compound & space group & method & result \\
\hline
BaMnSi2S6 & C2/c & r2SCAN & occupied S 3p band centre relative to the VBM -2.70 eV \\
TlAgHg2Cl6 & C2/c & r2SCAN+rVV10 & occupied Hg 5d band centre relative to the VBM -6.20 eV; number of electrons in occupied 3p states per Cl atom 5.5; occupied Cl 3p band centre relative to the VBM -2.57 eV \\
Ga2SeS & P-3m1, trigonal & r2SCAN+rVV10 & occupied S 3p band centre relative to the VBM -3.54 eV \\
CsPb2PdBr8 (cesium lead palladium bromide) & P-1, triclinic & r2SCAN+rVV10 & occupied Pd 4d band centre relative to the VBM -3.11 eV; number of electrons in occupied 4p states per Br atom 5.4; occupied Br 4p band centre relative to the VBM -2.03 eV \\
Ra3MnThS6 (radium manganese thorium sulfide) & R-3c, rhombohedral & r2SCAN+rVV10 & occupied S 3p band centre relative to the VBM -2.24 eV \\
Rb2UI2Cl4 & I4/mmm, tetragonal & r2SCAN+U & occupied I 5p band centre relative to the VBM -1.17 eV; number of electrons in occupied 3p states per Cl atom 5.4; occupied Cl 3p band centre relative to the VBM -2.50 eV \\
Rb2PuS3 (rubidium plutonium sulfide) & C2/m, monoclinic & r2SCAN+rVV10 & occupied S 3p band centre relative to the VBM -1.57 eV \\
K2BaPuBr8 (potassium barium plutonium bromide) & P2/m, monoclinic & r2SCAN+U & occupied Pu 5f band centre relative to the VBM -2.51 eV; number of electrons in occupied 4p states per Br atom 5.5; occupied Br 4p band centre relative to the VBM -1.61 eV \\
LuPoBr & Pmmn, orthorhombic & r2SCAN+rVV10 & occupied Br 4p band centre relative to the VBM -4.04 eV \\
Ga2Te5 (gallium telluride) & Cc, monoclinic & r2SCAN+rVV10 & occupied Te 5p band centre relative to the VBM -2.57 eV \\
RbPdPaS3 (rubidium palladium protactinium sulfide) & Cmcm, orthorhombic & r2SCAN+rVV10 & occupied Pa 5f band centre relative to the VBM -1.81 eV; number of electrons in occupied 3p states per S atom 4.5; occupied S 3p band centre relative to the VBM -3.47 eV \\
CaCdInCl5 & C2/c & r2SCAN+rVV10 & occupied Cl 3p band centre relative to the VBM -2.49 eV \\